First-principles data

At the rigid-ion Morse (force field) level, Zr₂GeSiO₈ [I4̄] (-1.6% [100] uniaxial strain) shows a strain-induced change in total energy of 3.060 meV/atom and a uniaxial tensile stress (negative in compression) of -5.947 GPa.
According to Stillinger-Weber (force field), Cd₅HgSe₆ [Cm] (-1.2% [100] uniaxial strain) has a strain-induced change in total energy of 0.947 meV/atom and a uniaxial tensile stress (negative in compression) of -0.909 GPa.
According to GFN1-xTB (tight binding), Ru₇Co [Amm2] (ε = +1% along [001], all other strain components zero) has a strain-induced change in total energy of 1.660 meV/atom and a uniaxial tensile stress (negative in compression) of 3.577 GPa.
At the SevenNet-0 (machine-learned potential) level, ordered Zr₀.₅Ti₀.₅Si₂ [Pmmn] (under biaxial strain of +1% in the (010) plane) shows a strain-induced change in total energy of 1.404 meV/atom and a direction-averaged in-plane stress σip (positive for tension) of 1.453 GPa.
According to PBEsol, ordered Ga₀.₅Al₀.₅N [R3m] (sheared by +4.5% between the [112̄0] and [11̄00] axes) has a strain-induced change in total energy of 9.085 meV/atom and a shear stress of 5.920 GPa.
At the PBE level, TiPt₃Si₄ [Pm] (under biaxial strain of -1.5% in the (001) plane) shows a strain-induced change in total energy of 5.069 meV/atom and a direction-averaged in-plane stress σip (positive for tension) of -3.581 GPa.
At the SevenNet-l3i5 (machine-learned potential) level, SnPb₂SiGe₄ [Amm2] (under biaxial strain of -0.75% in the (010) plane) shows a strain-induced change in total energy of 0.734 meV/atom and a direction-averaged in-plane stress σip (positive for tension) of -0.541 GPa.
At the GFN1-xTB (tight binding) level, ordered Sn₀.₁₂₅Si₀.₈₇₅ [Pm] (under biaxial strain of -0.5% in the (001) plane) shows a strain-induced change in total energy of 0.445 meV/atom and a direction-averaged in-plane stress σip (positive for tension) of -0.611 GPa.
According to PET-OMat-S (machine-learned potential), Ti₂PtPdSi₂ [Pmn2₁] (-2.4% [001] uniaxial strain) has a strain-induced change in total energy of 6.950 meV/atom and a uniaxial tensile stress (negative in compression) of -6.258 GPa.
According to PET-MAD-S 1.6 (machine-learned potential), WGe2 [I4/mmm] (+3% shear strain between [100] and [001]) has a strain-induced change in total energy of 5.861 meV/atom and a shear stress of 4.209 GPa.
According to PBEsol, HfOsSi [P6̄2m] (+2.4% [112̄0] uniaxial strain) has a strain-induced change in total energy of 8.496 meV/atom and a uniaxial tensile stress (negative in compression) of 7.316 GPa.
According to MACE-MPA-0 (machine-learned potential), ordered NbAs₀.₅P₀.₅ [Pc] (under biaxial strain of -1.5% in the (001) plane) has a strain-induced change in total energy of 8.940 meV/atom and a direction-averaged in-plane stress σip (positive for tension) of -5.949 GPa.
At the PET-OMat-S+D3(BJ) (machine-learned potential) level, HfMoO₅ [Pm] ((001)-plane biaxial strain: +1.5%, cell clamped out of plane) shows a strain-induced change in total energy of 6.030 meV/atom and a direction-averaged in-plane stress σip (positive for tension) of 4.559 GPa.
At the PBEsol level, Y₂ZrO₅ [C2/c] (under biaxial strain of +2.25% in the (001) plane) shows a strain-induced change in total energy of 11.14 meV/atom and a direction-averaged in-plane stress σip (positive for tension) of 5.698 GPa.
According to SevenNet-l3i5 (machine-learned potential), HfMoN₂ [P3̄m1] (under biaxial strain of +0.8% in the (112̄0) plane) has a strain-induced change in total energy of 2.155 meV/atom and a direction-averaged in-plane stress σip (positive for tension) of 3.882 GPa.
At the rigid-ion Morse (force field) level, ordered Mg₀.₅Zn₀.₅O [Cm] (under biaxial strain of +1% in the (100) plane) shows a strain-induced change in total energy of 0.924 meV/atom and a direction-averaged in-plane stress σip (positive for tension) of 1.249 GPa.
According to PBEsol, Ti₂Sn [P6₃/mmc] (under biaxial strain of -1% in the (0001) plane) has a strain-induced change in total energy of 4.014 meV/atom and a direction-averaged in-plane stress σip (positive for tension) of -3.377 GPa.
According to r²SCAN+D3(BJ), HfSnS4 [P-3m1] (-1.6% uniaxial strain along [11-20]) has a strain-induced change in total energy of 2.654 meV/atom and a uniaxial tensile stress (negative in compression) of -2.312 GPa.
According to rSCAN, α-lithium aluminum oxide (under biaxial strain of +1.2% in the (0001) plane) has a strain-induced change in total energy of 3.290 meV/atom and a direction-averaged in-plane stress σip (positive for tension) of 6.064 GPa.
At the GFN1-xTB (tight binding) level, Ti₂NbVN₄ [C2/m] (under biaxial strain of +1.6% in the (100) plane) shows a strain-induced change in total energy of 5.646 meV/atom and a direction-averaged in-plane stress σip (positive for tension) of 6.470 GPa.
At the PET-OMAD-S (machine-learned potential) level, Ge13Si3 [Cm] (-1% uniaxial strain along [010]) shows a strain-induced change in total energy of 0.801 meV/atom and a uniaxial tensile stress (negative in compression) of -1.138 GPa.
According to MACE-MPA-0 (machine-learned potential), In₂NAs [P3m1] (under biaxial strain of -1% in the (0001) plane) has a strain-induced change in total energy of 1.671 meV/atom and a direction-averaged in-plane stress σip (positive for tension) of -1.231 GPa.
According to MACE-MPA-0 (machine-learned potential), Zn₃SSeTe [Cm] (ε = -2.4% along [010], all other strain components zero) has a strain-induced change in total energy of 4.143 meV/atom and a uniaxial tensile stress (negative in compression) of -2.321 GPa.
According to r²SCAN, ordered Sc₀.₇₅Al₀.₂₅N [I4/mmm] (under biaxial strain of -0.5% in the (001) plane) has a strain-induced change in total energy of 0.860 meV/atom and a direction-averaged in-plane stress σip (positive for tension) of -2.268 GPa.